Simulation summary

The N_O–N_O center in hexagonal lanthanum oxide (charge +2, at a 6-fold site of O and a 4-fold site of O, Cs symmetry, atom: one of the defect's two N, with 1 N and 4 La as neighbours) was studied in r²SCAN, where its ωE (stiffest axis, all other atoms clamped) equals 1047 1/cm, its Einstein-oscillator wavenumber ν̃_E for one atom vibrating along its second-stiffest axis in an otherwise rigid lattice equals 444 1/cm and its Einstein wavenumber along the softest principal axis (all other atoms fixed) equals 274 1/cm. An O atom (bonded to 1 In and 2 Ga; 3.03 Å from the defect) at an O vacancy (charge 0; the missing O was bonded to 1 In, 2 Ga and 1 Zn; nearest metals Ga at 1.5 Å, Zn at 1.8 Å, In at 2.3 Å, Ga at 2.8 Å and Zn at 3.1 Å) in a-InGaZnO (In:Ga:Zn = 1:4:1) was studied in r²SCAN (remark: such values missed their lab check; a learned potential made the glass), where its NQCC C_Q for ¹⁷O equals 4.18 MHz and its quadrupolar asymmetry equals 0.80. Within rev-vdW-DF2, an ordered monolayer of the carboxylic acid C9H18O2 (R-COOH → RCOO* + H*, R = octyl, H* on a surface anion) on pristine (10-10) face of AlN (surface density 4.32 molecules per nm², 2 in each cell) (remark: this kind of calculation missed its lab check; such changes were mostly too negative) is found to have a work function change upon coating (vacuum level shift, no band bending) of -0.54 eV. Within harmonic transition-state theory on optB88-vdW//rev-vdW-DF2, the reaction N2O* → NO* + N* on Mo(110) precovered with 1.7 PhEt per nm² (1.75 nm² cell, PhEt: ethylbenzene) (remark: the same calculation in rev-vdW-DF2 missed its lab check on clean surfaces' barriers; the search may have missed a lower arrangement of the layer) is found to have a log10(k_rev/s⁻¹) at 300 °C, per site at unit coverages of -10.2 and a log10 of the reactive sticking coefficient at 300 °C, neglecting site blocking by the layer of 0.0. A Ga atom (with a share of the trapped electrons; neighbours O at 1.87, 1.95 and 1.96 Å; nearest metal In at 3.06 Å; 1.57 Å from the defect) at an O vacancy (charge 0; the missing O was bonded to 3 In and 1 Ga; nearest metals Ga at 1.6 Å, In at 2.1 Å, In at 2.3 Å, In at 2.6 Å and In at 3.2 Å) in amorphous InGaO_x (In/Ga = 1/1) was studied in LAK on r2SCAN geometries (remark: such values missed their lab check; a learned potential made the glass; the sign means little, as η is near 1), where its nuclear quadrupole coupling constant C_Q of ⁷¹Ga equals -11.0 MHz and its quadrupolar asymmetry equals 0.89. adsorption of CO2 on Ta-terminated θ-TaN(0001) (bare) (associative (non-dissociative) adsorption at 1.12 nm⁻²) was studied in rev-vdW-DF2 (remark: the surface is metastable, as it has a lower form; at best metastable, as a reacted form is lower in r2SCAN+rVV10), where its shortest O_ads–Ta_surf bond distance equals 2.03 angstrom. Within r2SCAN+rVV10, the reaction Ge-O-H* + TiCl4 → Ge-O-TiCl3* + HCl (next cycle's ligand exchange; following O-H* + GeCl4 → O-GeCl3* + HCl and then O-GeCl3* + H2O → O-GeCl2(OH)* + HCl and then O-GeCl2(OH)* + H2O → O-GeCl(OH)2* + HCl and then O-GeCl(OH)2* + H2O → O-Ge(OH)3* + HCl; the grafted Ge is bonded to one O of the surface) on α-cristobalite SiO2(101) with a single-silanol surface concentration of 4.9 × 10¹⁴ cm⁻² (lateral cell size 1.63 nm²) is found to have an equilibrium length of the product's newly created Ti-O bond of 1.76 angstrom. Within r²SCAN, Fe on Si's site near the interface of pseudomorphic Si0.75Ge0.25 on Si(001) (2.1 Å into the Si0.75Ge0.25 from interface 1, at a site bonded to 4 Si, Fermi level at the VBM of Si0.75Ge0.25, against bcc Fe and Si) (remark: one site in one model; not checked against measurements) is found to have an E_form(q = 0) of 2.46 eV, an E_form(q = -1) of 2.69 eV and an E_form(q = -2) of 3.39 eV. The reaction Ge-Ge + NH3 → Ge-NH2 + H-Ge of one molecule with one Ge-Ge bond in amorphous GeSe (at one 2.6 Å bond picked as typical, with the attacked Ge bonded to 3 Se and 1 Ge, and the leaving Ge to 2 Se and 1 Ge at angles of 94° and 103° to the bond, before the molecule comes) was studied in r2SCAN+rVV10 (remark: a learned potential made the glass), where its Bader charge on the attacked Ge atom equals 0.64 e and its q_Bader(leaving Ge) equals 0.52 e. Within r2SCAN on r2SCAN+rVV10 geometries, one He atom in amorphous La2Si2O7 (at one cell's bottleneck, in a ring of 4 La and 4 O atoms, centred 1.65 Å from the nearest atom of the undisturbed glass, closest contact He to O 2.08 Å) (remark: not checked against measurements; a learned potential made the glass; bonds of the glass change) is found to have an energy barrier for permeation from the gas phase to the highest saddle point on the most favourable path through the glass of 0.96 eV and an Ea for diffusion (highest transition state on the easiest route through the glass vs. the most stable site) of 0.78 eV. Rh growth on Rh(100) by thermal ALD with alternating pulses of Rh(C2H4)2(acac) and Si2H6 (doses: 10 Pa for 2 s then 100 Pa for 10 s, with 5 s purges, acac: acetylacetonate) was studied in a mean-field microkinetic model on r2SCAN+rVV10//rev-vdW-DF2 (worse than guessing on published processes) (remark: this model missed its lab check; the model has no sink for the precursor's carbon, so any that stays limits growth; no growth of Rh, with solid RhSi favoured; that may be false, as this functional puts deposition too far uphill), where its net Rh atom uptake per ALD cycle at 100 °C equals 0.00 atoms/nm², its net Rh atom uptake per ALD cycle at 200 °C equals 0.00 atoms/nm², its net Rh atom uptake per ALD cycle at 300 °C equals 0.00 atoms/nm² and its net Rh atom uptake per ALD cycle at 400 °C equals 0.00 atoms/nm². Within r²SCAN, Mg_Ru in a-Ru72B28 (site average) (remark: this method missed its lab check; a learned potential made the glass; some hops differ from the host atom's; only 1 site gave a value; sites were chosen for an easy hop of the host's atom) is found to have an activation energy of the vacancy hop relative to that of Ru itself (difference in barriers minus vacancy binding) of -1.57 eV. The point defect C_i in zincblende gallium arsenide (charge 0, Cs but nearly C2v symmetry, local vibrational mode: the 2nd highest of 2) was studied in PBEsol at r2SCAN's lattice (remark: the ground state's spin is unsure), where its harmonic wavenumber for a supercell of 64 lattice sites with single-k-point sampling equals 670 1/cm. Within r2SCAN+rVV10, a metal-ferroelectric-metal stack of (111)-oriented Pca2_1 Hf0.5Zr0.5O2 and Pt(111) electrodes at zero bias (6 cation planes thick, ordered alloy, fcc Pt strained to fit the film, abrupt single-domain model, polarization counted from cubic fluorite, with 1/2 O removed for each outermost cation at its top interface, polarized toward the top interface, at the interface that the polarization points toward) (remark: not checked against measurements; an electrode reconstructed) is found to have an interlayer spacing between the last cation layer of the film and the first electrode layer of 2.43 angstrom, a corrugation of the electrode plane nearest the film of 0.51 angstrom, a Q_Bader/A of the electrode's nearer half of -5.73 e/nm², an avg. Bader charge, outermost film O of -1.28 e and a greatest out-of-plane protrusion of the film's O atoms past its interfacial cation layer of 0.21 angstrom. Within binary-encounter-Bethe (BEB) theory on G0W0 levels//ωB97X-D3(BJ), gaseous pyridine (remark: not checked against measurements) is found to have a total electron-impact ionization cross section Q_ion(10 eV) of 0.0440 Å², a total electron-impact ionization cross section Q_ion(12 eV) of 0.718 Å², a total electron-impact ionization cross section Q_ion(15 eV) of 2.00 Å², a total electron-impact ionization cross section Q_ion(20 eV) of 4.73 Å², a total electron-impact ionization cross section Q_ion(30 eV) of 8.92 Å² and a total electron-impact ionization cross section Q_ion(50 eV) of 12.5 Å². Within PBEsol ΔSCF on r2SCAN+rVV10 geometries, a Zr atom (in C9H24N3Zr; bonded to 3 N, and to 3 O of the surface) of the adsorbed product of the step O-H* + Zr(NEtMe)4 → O-Zr(NEtMe)3* + HNEtMe on hydroxylated monoclinic ZrO2(001), with 7.5 bridging OH per nm² (coverage 0.93 per nm²) (remark: not checked against measurements; the product may have lower forms; less sure for a transition metal in a compound) is found to have a core-level Zr 3d5/2 binding-energy shift (relative to Zr bonded to 4 N in gaseous Zr(NEtMe)4) of 0.47 eV. The N_O–Ga_Mg center in B1 magnesium oxide (energetically preferred configuration in each charge state) was studied in r²SCAN (remark: not checked against measurements), where its Ω_rel at q = 0 equals 1.9 Å^3, its minimum dE_f/dε over defect orientations for biaxial tensile strain in the (001) plane, charge state 0 equals -49 meV/%, its biaxial strain coefficient of the defect formation energy ((001) plane, tensile positive), highest value over all orientations, charge state 0 equals -16 meV/%, its strain derivative of the defect formation energy for uniaxial stress along [110] (tensile strain positive), charge state 0, minimum over defect orientations equals -23 meV/% and its rate of change of the formation energy with uniaxial-stress tensile strain along [110], q = 0, highest value over orientations equals -8 meV/%. Within HSE06, interstitial oxygen near the interface between amorphous Al2O3 and the underlying amorphous SiO2 (0.5 Å from interface 2 on the a-Al2O3 side, q = +1: 1 O + 1 Si neighbours, q = -2: 1 Al + 1 Si neighbours) (remark: one site in one model; the defect moves or rebonds away from this site; this method missed its lab check; includes rebonding) is found to have an offset ΔQ of the potential energy minima in the configuration coordinate diagram, 0/-1 of 4.7 amu^½ Å. Within r2SCAN+rVV10//rev-vdW-DF2, atomic Cl adsorbed on Ni-terminated δ-Ni2Si(100) (axes b < a < c) precovered with 5.7 CO per nm² (1.05 nm² cell) (remark: the same calculation in rev-vdW-DF2 missed its lab check on clean surfaces) is found to have an energy of adsorption (negative = exothermic) of -3.38 eV and an adsorption energy relative to that on the clean surface (positive = destabilized) of 0.31 eV. Within ωB97M-V with measured sublimation enthalpies and rev-vdW-DF2's formation energy of the solid, the reaction MoBr4(g) + 10/3 SiH3N(CH3)2(g) → MoSi2(s) + 4/3 SiBr3N(CH3)2(g) + 2 CH3NCH2(g) + 6 H2(g) (remark: this method missed its lab check) is found to have a 298 K reaction enthalpy of -2.62 eV. An Al atom (bonded to 5 O at 1.81 to 1.98 Å; 2.3 Å from the defect's centre; 2.2 Å into the amorphous Al2O3 from the interface at the Ga face (0001) of GaN) at an O vacancy (charge +2; 1.1 Å into the amorphous Al2O3 from the interface at the Ga face (0001) of GaN) in a stack of Al2O3-on-GaN heterostructure with (0001) substrate orientation was studied in r2SCAN ΔSCF on HSE06 geometries (remark: atoms' shifts narrowly missed their lab check; one small model of the interface; the glass has partly ordered; includes a wider rearrangement of the stack; the frozen core made Al's shifts 12% off in test molecules), where its core-level shift (CLS) of Al 2p from its mean binding energy inside the pristine (defect-free) amorphous Al2O3 equals 0.68 eV. Within rev-vdW-DF2//r2SCAN+rVV10, the reaction AlMe3 → AlMe2* + Me* (dissociative adsorption) on bare RuO2 film surface, (110) orientation (lateral cell area of 1.18 nm²) (remark: not checked against measurements; its electronic state is in doubt; r2SCAN+rVV10's magnetism here may be an artefact) is found to have a ΔE_rxn from the separated reactants to the product of -2.49 eV and a ΔE_rxn from the separated reactants to the product, at the most favourable site found of -3.81 eV. the formation of SiF2(OH)(CH3) and SiH3(OH) from SiF2(CH3)(OSiH3) and H2O in aqueous solution (1 mol dm⁻³ in pure water, undissociated forms, no explicit solvent) was studied in r2SCAN-D4/SMD//B3LYP-D4 (remark: checked against only a few measurements), where its Gibbs free energy of reaction at 25 °C equals 3.5 kJ mol⁻¹. A Ga atom (neighbours O at 1.83, 1.85 and 1.94 Å; H at 1.58 Å; nearest metal Ga at 2.95 Å; 1.58 Å from the defect) at interstitial H (charge -1; as H on metal; nearest metals Ga at 1.6 Å, Zn at 2.1 Å, Zn at 2.8 Å, Ga at 2.9 Å and Zn at 3.5 Å) in amorphous GaZnO_x (Ga/Zn = 2/1) was studied in r²SCAN (remark: such values missed their lab check; a learned potential made the glass; usually not the lowest form at this charge; includes a lasting rearrangement of the glass; the sign means little, as η is near 1), where its nuclear quadrupole coupling constant C_Q of ⁷¹Ga equals 15.5 MHz and its quadrupolar asymmetry equals 1. Within PBEsol (partly with r2SCAN force constants) + T-matrix, Fe on B's site in BN (F-43m) (neutral, 5 unpaired electrons) (remark: not checked against measurements; leaves out scattering by the defect's spin or reorientation) is found to have a lowest resonance frequency of phonon scattering from scattering phase shifts, sharp and broad resonances alike of 7.1 THz. gaseous SiH3(OMe) (name: methoxysilane) was studied in binary-encounter-Bethe (BEB) theory on Hartree-Fock orbitals with an ωB97M-V threshold (remark: this method missed its lab check), where its peak total electron-impact ionisation cross-section equals 8.19 Å². BeO (beryllium oxide) (P6_3mc) (B4 structure, fully relaxed (pure) shear in the (0001)[2-1-10] system) was studied in r²SCAN (remark: this method missed its lab check), where its ideal shear strength (first maximum of the true stress) equals 27.8 GPa and its theoretical strength as a fraction of the shear modulus (τth/μ) equals 0.190. An In atom (bonded to 5 O; 3.45 Å from the defect) at interstitial H (charge +1; as a hydroxyl; nearest metals Zn at 2.4 Å, In at 2.7 Å, In at 2.8 Å, In at 3.0 Å and In at 3.5 Å) in amorphous In-Zn oxide (In:Zn = 5:1) was studied in LAK on r2SCAN geometries (remark: such values missed their lab check, which had only other elements; a learned potential made the glass), where its ¹¹⁵In quadrupolar coupling constant C_Q equals 203 MHz. diffusion of the pair of substitutional Cl and a vacancy on Ni sites along the Σ5 (310)[001] symmetric tilt grain boundary in CsCl-type NiAl was studied in PBEsol (remark: not checked against measurements), where its segregation energy relative to the same defect in bulk NiAl (negative = favourable) equals -2.13 eV. Within rev-vdW-DF2, an ordered monolayer of the thiol C11H22S (R-SH → RS* + ½ H2, R = undec-10-enyl) on clean Co(0001) single-crystal surface (surface density 5.44 molecules per nm², 2 in each cell) is found to have a number of gauche defects in the chains of 0 per cell, an average number of bonds anchoring the adsorbate to the surface of 2.5 per molecule and a mean d(S_mol–Co_surf) of 2.25 angstrom. P at the coincidence interface of Cu(111) with C-terminated 3C-SiC(-1-1-1) (one solute atom per 0.72 nm², matched at 13:9 surface cells, rotated by 13.9°, SiC strained by -1.4% and -1.4%) was studied in PBEsol (remark: the same calculation in r2SCAN missed its lab check; an idealized interface, with no sites tried inside the SiC; includes a transfer of charge that parted faces wouldn't have), where its Rice-Wang strengthening energy per solute atom (positive = strengthening, negative = embrittling), solute remaining on the SiC surface equals -1.60 eV. Within r2SCAN+rVV10 on r2SCAN geometries, an added Ir atom in a-Hf2Si2O5N2 (charge -1, Fermi level at the gap centre, ⟨lowest-energy site⟩ averaged over the simulation cells) (remark: not checked against measurements; a learned potential made the glass) is found to have an E_sol vs. bulk Ir of 2.86 eV and a solution energy (atomic Ir reference) of -4.71 eV.